Computed values

the gas-phase ion-pair formation e⁻ + AlMe(OtBu) → AlMe⁺ + OtBu⁻ + e⁻ was studied in B2GP-PLYP-D3(BJ)//ωB97X-D3(BJ) (remark: not checked against measurements), where its thermochemical threshold at 0 K equals 9.38 eV.
Within PBE0-D3(BJ)//ωB97X-D3(BJ), the gas-phase ion-pair formation e⁻ + WO2Me2 → W(O)Me2⁺ + O⁻ + e⁻ (remark: not checked against measurements) is found to have a thermochemical threshold at 0 K of 13.47 eV.
the reaction GaCl(NH2)(g) + e⁻ → GaCl⁻(g) + NH2(g) was studied in CCSD(T)//ωB97X-D3(BJ) (remark: not checked against measurements), where its thermochemical threshold at 0 K equals 1.17 eV.
Within PBE0-D3(BJ)//ωB97X-D3(BJ), dissociative electron attachment to gas-phase SiOI2 yielding SiI2⁻ + O (remark: not checked against measurements) is found to have a thermochemical threshold at 0 K of 3.49 eV.
electron-impact cracking of RuF2 gas to RuF⁺ + F + 2e⁻ was studied in ωB97M-V//ωB97X-D3(BJ) (remark: not checked against measurements), where its thermochemical threshold at 0 K equals 13.35 eV.
electron-induced heterolytic cleavage of gas-phase Bi(SH) into the Bi cation and the SH anion was studied in PBE0-D3(BJ)//ωB97X-D3(BJ) (remark: not checked against measurements; an atom's spin-orbit lowering may be too small), where its thermochemical threshold at 0 K equals 7.52 eV.
electron-impact cracking of InH2Cl gas to InHCl⁺ + H + 2e⁻ was studied in B2GP-PLYP-D3(BJ)//ωB97X-D3(BJ) (remark: not checked against measurements), where its thermochemical threshold at 0 K equals 10.20 eV.
Within B2GP-PLYP-D3(BJ)//ωB97X-D3(BJ), electron-impact polar dissociation of RhH gas to H⁻ + Rh⁺ (remark: not checked against measurements; an atom's spin-orbit lowering may be too small) is found to have a thermochemical threshold at 0 K of 9.65 eV.
Within ωB97M-V//ωB97X-D3(BJ), the gas-phase dissociative electron attachment e⁻ + ZnEt(nPr) → Zn(nPr)⁻ + C2H5 (remark: not checked against measurements) is found to have a thermochemical threshold at 0 K of 1.99 eV.
the gas-phase dissociative electron attachment e⁻ + VCl3(OEt) → VCl2(OEt) + Cl⁻ was studied in B2GP-PLYP-D3(BJ)//ωB97X-D3(BJ) (remark: not checked against measurements), where its thermochemical threshold at 0 K equals -0.11 eV.
Within B2GP-PLYP-D3(BJ)//ωB97X-D3(BJ), the gas-phase dissociative ionization e⁻ + HfBr(NMe2)2 → Hf(NMe2)2 + Br⁺ + 2 e⁻ (remark: not checked against measurements) is found to have a thermochemical threshold at 0 K of 16.25 eV.
dissociative electron attachment to gas-phase TeO(OH) yielding Te(OH)⁻ + O was studied in ωB97M-V//ωB97X-D3(BJ) (remark: not checked against measurements), where its thermochemical threshold at 0 K equals 1.92 eV.
Within ωB97M-V//ωB97X-D3(BJ), the gas-phase dissociative ionization e⁻ + WH5 → WH4 + H⁺ + 2 e⁻ (remark: not checked against measurements) is found to have a thermochemical threshold at 0 K of 15.73 eV.
Within r2SCAN-D4//ωB97X-D3(BJ), the gas-phase dissociative ionization e⁻ + SnH3(tBu) → SnH2(tBu) + H⁺ + 2 e⁻ (remark: not checked against measurements) is found to have a thermochemical threshold at 0 K of 16.68 eV.
the HfCl4⁺ + C2H4 + 2e⁻ channel in electron ionization of gas-phase HfCl4(C2H4) was studied in PBE0-D3(BJ)//ωB97X-D3(BJ) (remark: not checked against measurements), where its thermochemical threshold at 0 K equals 11.44 eV.
Within B2GP-PLYP-D3(BJ)//ωB97X-D3(BJ), the dissociative (e,2e) ionization of gas-phase VO2(OH) to OH⁺ and neutral VO2 (remark: not checked against measurements) is found to have a thermochemical threshold at 0 K of 17.97 eV.
Within r2SCAN-D4//ωB97X-D3(BJ), the gas-phase dissociative electron attachment e⁻ + GaMe(CF3) → Ga(CF3) + CH3⁻ (remark: not checked against measurements) is found to have a thermochemical threshold at 0 K of 1.50 eV.
the reaction TeOCl(g) + e⁻ → TeCl⁺(g) + O⁻(g) + e⁻ was studied in PBE0-D3(BJ)//ωB97X-D3(BJ) (remark: not checked against measurements), where its thermochemical threshold at 0 K equals 11.03 eV.
the gas-phase dissociative electron attachment e⁻ + SiCl3(NMe2) → SiCl3 + NMe2⁻ was studied in CCSD(T)//ωB97X-D3(BJ) (remark: not checked against measurements), where its thermochemical threshold at 0 K equals 3.74 eV.
electron-impact cracking of OsS3 gas to OsS2⁺ + S + 2e⁻ was studied in PBE0-D3(BJ)//ωB97X-D3(BJ) (remark: not checked against measurements), where its thermochemical threshold at 0 K equals 13.52 eV.
Within r2SCAN-D4//ωB97X-D3(BJ), the gas-phase ion-pair formation e⁻ + SiMe3F → SiMe2F⁺ + CH3⁻ + e⁻ (remark: not checked against measurements) is found to have a thermochemical threshold at 0 K of 10.71 eV.
Within B2GP-PLYP-D3(BJ)//ωB97X-D3(BJ), the gas-phase dissociative electron attachment e⁻ + Sn(acac) → Sn⁻ + acac (acac: acetylacetonato) (remark: not checked against measurements) is found to have a thermochemical threshold at 0 K of 2.60 eV.
Within ωB97M-V//ωB97X-D3(BJ), the gas-phase dissociative ionization e⁻ + ZrMe2 → ZrMe + CH3⁺ + 2 e⁻ (remark: not checked against measurements; a ground state's spin is unsure) is found to have a thermochemical threshold at 0 K of 12.66 eV.
the gas-phase dissociative ionization e⁻ + AlMe(OH2) → Al(OH2) + CH3⁺ + 2 e⁻ was studied in PBE0-D3(BJ)//ωB97X-D3(BJ) (remark: not checked against measurements; a structure keeps a stray imaginary mode), where its thermochemical threshold at 0 K equals 12.86 eV.
Within CCSD(T)//ωB97X-D3(BJ), the RhH(CO)2⁺ + CO + 2e⁻ channel in electron ionization of gas-phase RhH(CO)3 (remark: not checked against measurements) is found to have a thermochemical threshold at 0 K of 9.54 eV.
the gas-phase ion-pair formation e⁻ + ScCl2(OiPr) → ScCl2⁻ + OiPr⁺ (rearranged) + e⁻ was studied in r2SCAN-D4//ωB97X-D3(BJ) (remark: not checked against measurements), where its thermochemical threshold at 0 K equals 9.32 eV.
the process e⁻ + Ru(OH) → Ru⁻ + OH (DEA, gas phase) was studied in ωB97M-V//ωB97X-D3(BJ) (remark: not checked against measurements; an atom's spin-orbit lowering may be too small), where its thermochemical threshold at 0 K equals 2.50 eV.
the EI fragmentation MgF + e⁻ → F⁺ + Mg + 2e⁻ in the gas phase was studied in ωB97M-V//ωB97X-D3(BJ) (remark: not checked against measurements), where its thermochemical threshold at 0 K equals 21.69 eV.
Within r2SCAN-D4//ωB97X-D3(BJ), the gas-phase dissociative ionization e⁻ + Hacnac → CH3NHC(CH2)CHC(O)CH3⁺ (rearranged) + H + 2 e⁻ (parent molecule: 4-methylamino-3-penten-2-one) is found to have a thermochemical threshold at 0 K of 10.83 eV.
Within ωB97M-V//ωB97X-D3(BJ), the reaction GaBr3(C2H4)(g) + e⁻ → GaBr2(C2H4)⁺(g) + Br⁻(g) + e⁻ (remark: not checked against measurements) is found to have a thermochemical threshold at 0 K of 7.15 eV.
the reaction CrO3(g) + e⁻ → CrO2(g) + O⁻(g) was studied in r2SCAN-D4//ωB97X-D3(BJ) (remark: not checked against measurements; the double hybrid and the other functionals disagree), where its thermochemical threshold at 0 K equals 3.52 eV.
electron-impact cracking of HfF2(NH2) gas to HfF(NH2)⁺ + F + 2e⁻ was studied in r2SCAN-D4//ωB97X-D3(BJ) (remark: not checked against measurements), where its thermochemical threshold at 0 K equals 13.70 eV.